{"compound": "delafossite silver indium oxide", "method": "PET-OMat-S (machine-learned potential)", "lowest zone-center optical phonon frequency (negative if imaginary) [cm^-1]": 78.68}
{"compound": "NaAlSe2", "space_group": "R3m", "method": "DFT (LDA)", "calculated Eg^dir [eV]": 2.110}
{"compound": "KCl2", "space_group": "C2/m", "method": "PET-OMAD-S (machine-learned potential)", "atomic volume [Å^3/atom]": 31}
{"compound": "CsRbNa2Zr2O6", "space_group": "Amm2", "method": "MACE-MPA-0 (machine-learned potential)", "compression modulus [GPa]": 46}
{"compound": "NbTaAl6", "space_group": "C2/m", "method": "HISS", "D(E) averaged from about 0.2 eV below to about 0.2 eV above EF [states/eV per atom]": 0.086}
{"compound": "Hf5GaN4", "space_group": "I4/m", "system": "at 6 GPa", "method": "r2SCAN+SOC", "D(E) averaged from about 0.2 eV below to about 0.2 eV above EF [states/eV per atom]": 0.286}
{"compound": "LiThNTe", "space_group": "R-3m", "method": "DFT-PBEsol", "remark": "doubtful", "ε(0)": 17}
{"compound": "Zn4SiGeO8", "space_group": "F-43m", "method": "DFT-r2SCAN", "E_f [eV atom⁻¹]": -1.9}
{"compound": "germanium monosulfide (GeS)", "space_group": "Pmn21", "method": "TASK", "calculated bandgap energy [eV]": 1.3, "observed": "GeS (orthorhombic, Pnma): band gap 1.65 eV (direct)"}
{"compound": "YTiNbIr2", "space_group": "I-4m2", "method": "DFT-r2SCAN", "D(E) averaged from about 0.2 eV below to about 0.2 eV above EF [states/eV per atom]": 0.646, "intraband plasma frequency ωp (isotropic average) [eV]": 3.731, "Drude ħω_p (ab-plane component) [eV]": 3.900, "c-axis Drude plasma frequency [eV]": 3.367, "direction-averaged resistivity scaling figure of merit (ρ0λ) [10⁻¹⁶ Ω m²]": 14.48, "basal-plane resistivity scaling figure of merit (ρ0λ) [10⁻¹⁶ Ω m²]": 13.48}
{"compound": "SrAgLiGe2", "space_group": "I-4m2", "system": "on the lattice of SrAgCuGe2", "method": "r2SCAN+SOC", "D(E) averaged from about 0.2 eV below to about 0.2 eV above EF [states/eV per atom]": 0.332}
{"compound": "TiZrW2N4", "space_group": "Amm2", "system": "on the lattice of TiNbW2N4", "method": "PBEsol+DMFT", "largest lasting magnetic moment of any d shell in the paramagnetic regime [μ_B]": 0.076, "largest instantaneous d-electron local moment [μ_B]": 1.443, "quasi-particle mass in units of the bare band mass": 1.055}
{"compound": "diiron silicide (Fe2Si)", "space_group": "P-3m1", "system": "-0.5% biaxial strain in the (0001) plane", "method": "WC", "magnetic moment per atom [Bohr magnetons per atom]": 0.7}
{"compound": "K2Li4AsSb", "space_group": "Pmm2", "method": "PBEsol+D3(BJ)", "E_f [eV atom⁻¹]": -0.6}
{"compound": "WCoGe", "space_group": "P63mc", "method": "SOGGA11", "atomic volume [Å^3/atom]": 14}
{"compound": "Ni4GaAs3", "space_group": "P-6m2", "method": "DFT-PBEsol", "D(E) averaged from about 0.2 eV below to about 0.2 eV above EF [states/eV per atom]": 0.565, "G_Hill [GPa]": 53.49, "modulus of elasticity (Hill average) [GPa]": 143.8, "single-crystal elastic constant C11 [GPa]": 204.1, "single-crystal elastic constant C12 [GPa]": 134.4, "single-crystal elastic constant C13 [GPa]": 119.5}